With PBEsol, we obtain for the (11-20) surface of YNi2Cu (space group R-3m) (8.1 Å film) a DOS within ~0.2 eV of EF of 0.621 states/eV per atom.

Calculations on S_{As} (site 1 of 5) in monoclinic In7As5Sb2 (space group Cm, monoclinic) (site fraction 1/15) with HSE06 (remark: doubtful) yield a substitution energy of 0.11 eV.

Calculations on Fe substituting for V in MgV2P2O10 (space group C2/m) (1 in 6) with r²SCAN yield an a-axis length of 8.813 angstrom, a b of 6.352 angstrom, a lattice parameter c of 6.356 angstrom, an average distance from the dopant site to its nearest neighbor of 1.668 angstrom and a relative variation of the volume per atom of -0.323 %.

Calculations on neutral Xe_{i} in tetragonal GaTiMg2 (space group P4/mmm, tetragonal) (32-atom supercell) with r²SCAN yield a largest host-atom relaxation distance of 3.073 angstrom.

Calculations on the (100) surface of LaPt3Sb (space group I4mm) (6.2 Å film) with PET-OMat-S (machine-learned potential) yield a specific surface energy of 0.82 J m⁻².

With HSE06, we obtain for the tetragonal RhPtLaGe2(100) surface (space group P4/nmm, tetragonal) (4.3 Å thick layer) a calculated electronic band gap of 0.00 eV.

Calculations on orthorhombic Zn2Ag3Mg3 (space group Immm, orthorhombic) with PET-OMat-S (machine-learned potential) yield a bulk modulus B0 of 64 GPa.

With PBEsol, we obtain for the tetragonal CuRu2Sc3(110) surface (space group P4/mmm, tetragonal) (9.1 Å thick layer) (remark: doubtful) a DOS within ~0.2 eV of EF of 0.696 states/eV per atom.

With r²SCAN, we obtain for monoclinic Zn6S5Se (space group Pm, monoclinic) an a-axis length of 6.656 angstrom, a b of 3.843 angstrom and a lattice parameter c of 9.414 angstrom.

With PBEsol, we obtain for trigonal CrHfAs (space group P31m, trigonal) a DOS within ~0.4 eV of EF of 0.749 states/eV per atom.

With r²SCAN, we obtain for tetragonal Rh2CaGe2 (space group I4/mmm, tetragonal) a calculated electronic band gap of 0.00 eV.

Calculations on neutral V_{Cd} (12-fold site) in C14 Laves phase Cd2Yb (36-atom supercell) with PBEsol yield a DOS within ~0.4 eV of EF of 3.623 states/eV per atom.

Calculations on tetragonal Zr4ScN4 (space group I4/m, tetragonal) with PET-MAD-S 1.6 (machine-learned potential) (remark: without LO-TO splitting) yield an ω_max(Γ) of 555 cm-1.

Calculations on the (010) surface of Ba3Pd2Cu2 (space group C2/m) (8.7 Å film) with PBEsol yield a calculated electronic band gap of 0.00 eV.

Calculations on Se_{B} in monoclinic InNiRh2B (space group P2/m, monoclinic) (site fraction 1/6) with r²SCAN yield an a-axis length of 3.983 angstrom, a b of 4.162 angstrom, a lattice parameter c of 4.126 angstrom, a mean distance between the dopant and its 6 nearest neighbours of 2.385 angstrom and a relative variation of the volume per atom of 4.222 %.

Calculations on Pd_{Ag} in monoclinic AlAg4 (space group C2/m, monoclinic) (site fraction 1/24) with PBEsol yield a DOS within ~0.4 eV of EF of 0.290 states/eV per atom.

Calculations on the monoclinic ordered In0.5Ga0.5P(010) surface (space group Cm, monoclinic) (4.0 Å thick layer) with r²SCAN yield an IP of 5.69 eV.

With r²SCAN, we obtain for monoclinic ordered Ca2Sn0.5Ge0.5Te3 (space group C2/m, monoclinic) an E_form of -1.29 eV atom⁻¹.

Calculations on a two-dimensional (2D) nanosheet of monoclinic AsP3 (space group Cm, monoclinic) (2-layer) with r2SCAN+D3(BJ) yield a calculated electronic band gap of 1.28 eV.

With r²SCAN, we obtain for orthorhombic AuZn3Pt4 (space group Fmm2, orthorhombic) a mean nearest-neighbour (NN) distance of gold for a coordination number of 12 of 2.783 angstrom.

With r²SCAN, we obtain for neutral V_{Mg} (next to 12 Mg) in hexagonal SnGaMg14 (space group P-6m2, hexagonal) (32-atom supercell, referenced to the pure elements) a defect formation energy of 0.97 eV.

With r²SCAN, we obtain for Ag_{Ni} in rhombohedral Al4Ni2Mn (space group R-3m, rhombohedral) (site fraction 1/8) a DOS within ~0.4 eV of EF of 0.383 states/eV per atom, a spin polarisation near the Fermi level of -22.12 %, a total spin moment per cell of 8.686 Bohr magnetons and a largest atomic spin magnetic moment of 3.113 Bohr magnetons.

Calculations on Zn_{Au} in cubic antiperovskite AuRb3O (site fraction 1/7) with r²SCAN yield a substitution energy of 1.71 eV.

With HSE06, we obtain for the monoclinic ordered In0.4Al0.6P0.8Sb0.2(010) surface (space group Cm, monoclinic) (4.1 Å thick layer) a calculated minimum direct energy gap of 2.669 eV.